Computed values

[r2SCAN] HfTaC2 [R-3m], neutral C vacancy: energy to create a vacancy of the most electronegative constituent = 1.22 eV, net magnetic moment of the vacancy supercell relative to the pristine supercell = 0.00 Bohr magnetons
[r2SCAN] Y₄C₇ [P2₁/c], neutral vacant carbon site (Va_{C}): energy to create a vacancy of the most electronegative constituent = 1.27 eV, net magnetic moment of the vacancy supercell relative to the pristine supercell = 0.00 Bohr magnetons